Simulation summary

Crystal & Symmetry & Case & Theory & Remark & Result \\
\hline
SrLa2O4 & Fd-3m, No. 227 & Ba dopant on a La site (BaLa), 1 in 8 & GGA-PBEsol & - & substitution energy 4.3 eV \\
Ca3Sc2HfAs6 & C2/m & - & GGA-PBEsol & - & DOS within ~0.4 eV of EF 0.409 states/eV per atom \\
Bi2O2Se & C2/c & (100) surface, 4.1 Å film & BEEF-vdW & - & calculated Eg 1.8 eV \\
La2PtSe & P63/mmc & neutral Se vacancy, 32-atom cell, from the pure elements & rev-vdW-DF2 & doubtful: it includes the strain energy of another functional's geometry & energy of formation 4.3 eV \\
Ca2Zn3Al & P6_3/mmc, No. 194 & Au dopant on a Zn site (AuZn), 1 in 18 & HSE & - & DOS within ~0.4 eV of EF 0.329 states/eV per atom \\
MnNi6Sb & P-6m2 & Pt substituting for Ni (site 2 of 2), 1 in 18 & GGA-PBEsol & not the ground state & substitution energy -0.1 eV \\
IrRh7 & Fm-3m, No. 225 & Ni dopant on an Ir site (NiIr), 1 in 4 & GGA-PBEsol & - & DOS within ~0.4 eV of EF 1.307 states/eV per atom \\
K2MnH6 & Fm-3m & - & GGA-PBEsol & - & cell volume per atom 15 A^3/atom \\
YRh4Ge2 & P4_2/mnm, No. 136 & (001) surface plane, 5.8 Å film & HISS & - & work function Φ 4.5 eV \\
A15 Ta3Sn & - & Ca dopant on a Sn site (CaSn), 1 in 8 & r2SCAN+SOC & - & DOS within ~0.4 eV of EF 0.903 states/eV per atom \\
anti-PbCl2-type Cs2S & - & (110) surface plane, 13.5 Å film & HSE & - & calculated minimum direct band gap 2.296 eV \\
IrNiSi4 & R-3m, No. 166 & (11-20) surface plane, 5.9 Å film & r²SCAN & - & mean nearest-neighbour distance 2.319 Å; separation of the film's two opposite outermost atomic planes 3.838 Å; shortest interatomic contact 2.271 Å \\
TaAu & - & (101) surface slab, about 12 Å thick ({111} on the underlying cubic axes), with Nb for the outermost Ta & GGA-PBEsol & - & work function Φ 4.6 eV \\
Nb2GaC MAX phase & - & Ti dopant on a Nb site (TiNb), 1 in 16 & r²SCAN & - & cell parameter a 3.131 Å; c lattice constant 13.56 Å; ⟨d⟩ from the doped site to its 3 NNs 2.132 Å; volumetric strain based on volume per atom -0.435 % \\
Nb3MoCo8 & Cm, No. 8 & - & HSE & - & DOS within ~0.4 eV of EF 0.870 states/eV per atom \\
FeBiO4 & I4_1md, No. 109 & (110) surface plane, 4.8 Å film & GGA-PBEsol & - & electron affinity 5.4 eV \\